Computed values

formula, symmetry, method, remark, result
Ti9SnSi2C6, P-3m1, r2SCAN, -, volume per atom 12 A^3/atom
WTaCuO₇, #4, r2SCAN+rVV10, the magnetic order is undecided, net spin moment 0.1 μB per atom